Simulation summary

We ran HSE06@PBE on ordered In0.25Al0.75Sb in Amm2 and found that its calculated band gap is 1.3 eV.

When Sn2SSe3 in P-3m1 (P-3m1 order with 12% unlike pairs) is calculated with PBE+rVV10L, the calculated band gap is 0.7 eV.

We ran DFT-PBEsol on Al2InN4Sc in P3m1 and found that its calculated band gap is 1.6 eV.

When SiO2 in Ima2 (+0.75% uniaxial strain along [100]) is calculated with HSE06@PBE, the calculated band gap is 7.4 eV. Experimentally, unstrained SiO2 (quartz, P3121) has a band gap of 9.0 eV (approximate).

We ran DFT-HSE06 on O6RbV2Y in P4/mmm and found that its calculated band gap is 0.0 eV.

We ran DFT-r2SCAN on ordered Ba0.5Sr0.5O in R-3m and found that its calculated band gap is 3.0 eV.

We ran DFT-PBEsol on Al5GaWO12 in P1 and found that its calculated band gap is 3.0 eV.

We ran DFT-HSE06 on 6R-I2Pb in R-3m and found that its calculated band gap is 2.8 eV. When I2Pb (P-3m1) is measured, the band gap is 2.4 eV (approximate).